DFT results

indium gallium nitride (InGaN2) (Cm), under uniaxial strain of -1.5% in the [100] direction by GGA-PBE → harmonic average of the effective mass of holes over crystal directions 0.135 m_e, strain energy 1.947 meV/atom, uniaxial stress (tension positive) -2.910 GPa
magnesium scandium yttrium oxide (MgScYO4) (Aem2), at 6 GPa by GGA-PBE (remark: doubtful) → harmonic average of the effective mass of holes over crystal directions 3.949 m_e
Ga2CS (R3m), under uniaxial strain of +2% in the [0001] direction, other dimensions fixed by GGA-PBE → harmonic average of the effective mass of holes over crystal directions 0.292 m_e, strain energy 1.648 meV/atom, uniaxial stress (tension positive) 1.489 GPa
B3NP2 (Imm2), +2% biaxial strain in the (100) plane by GLLB-SC → harmonic average of the effective mass of holes over crystal directions 0.300 m_e
Ni2Cl3Br (C2/m), (001) in-plane biaxial strain of +2% by DFT-LDA → harmonic average of the effective mass of holes over crystal directions 1.107 m_e, maximum local spin moment 1.403 μB
tin silicide (Sn3Si5) (C2/c) by GGA-PBE → harmonic average of the effective mass of holes over crystal directions 0.151 m_e
KLaSiS4 (P21/m), +1.2% biaxial strain in the (001) plane by vdW-DF-C09 (remark: doubtful) → harmonic average of the effective mass of holes over crystal directions 0.625 m_e
GeSiAs2O (Cc), (100) in-plane biaxial strain of -3.6% by GGA-PBEsol → harmonic average of the effective mass of holes over crystal directions 0.402 m_e, strain energy 9.241 meV/atom, direction-averaged in-plane stress σip (positive for tension) -2.106 GPa